## CaSr3O4 in Cmmm
r2SCAN meta-GGA results
remark: doubtful
effective mass of electrons: 0.54 m_e

## Pt3HfS8 in P-3m1
DFT-LDA results
remark: doubtful: the gap is so narrow that the bands may be inverted
effective mass of electrons: 0.55 m_e

## Rb3SeO4F in P-43m
TASK results
effective mass of electrons: 1.09 m_e

## In2HfBr2I4 in C2/m
AM05 results
remark: doubtful
effective mass of electrons: 1.09 m_e

## LaLi2KP2 in P-3m1
HSE06 hybrid DFT results
effective mass of electrons: 0.80 m_e

## HfSn3S6Se2 in C2/m
AK13 results
effective mass of electrons: 0.58 m_e

## ZrCdAg2S4 in I-42m
DFT-LDA results
effective mass of electrons: 0.86 m_e

## B3Al2As4Sb in R3m
TM results
remark: doubtful
effective mass of electrons: 0.40 m_e

## Al4P3As in P-4m2
DFT (PBEsol) results
effective mass of electrons: 0.30 m_e

## Zn3PbSSe3 in Pmm2
DFT-LDA results
effective mass of electrons: 0.27 m_e

## MoNaLiS4 in I-4
DFT (PBEsol) results
effective mass of electrons: 1.32 m_e

## Lu2MgSiO6 in R-3
DFT (PBEsol) results
effective mass of electrons: 0.40 m_e

## AuSr2P in Fm-3m
BLYP results
effective mass of electrons: 0.16 m_e

## AuBr in I41/amd, on the lattice of AuCl
GLLB-SC results
effective mass of electrons: 0.18 m_e

## Al2GaSc2N5 in R-3m
HSE06 hybrid DFT results
effective mass of electrons: 0.43 m_e

## Zn2CdMg2Se5 in I-4m2
r2SCAN meta-GGA results
effective mass of electrons: 0.16 m_e

## SnCs2H6 in Fm-3m
MGGAC results
effective mass of electrons: 0.44 m_e

## ScLiI4 in P2/m
optB88-vdW results
remark: doubtful
effective mass of electrons: 1.01 m_e

## SnAg2MgSe3Te in Cm
r²SCAN+SOC results
effective mass of electrons: 0.09 m_e

## HfLi2I6 in R-3
r2SCAN meta-GGA results
effective mass of electrons: 1.58 m_e

## MgBeGe2As4 in I-4
BEEF-vdW results
effective mass of electrons: 0.20 m_e

## Sn3Ge2SiN8 in R3m
r2SCAN meta-GGA results
effective mass of electrons: 0.22 m_e

## Li2AgBiS4 in I-42m
optPBE-vdW results
remark: doubtful
effective mass of electrons: 0.33 m_e

## AlPSiSe in P3m1
r²SCAN+D4 results
remark: doubtful
effective mass of electrons: 0.50 m_e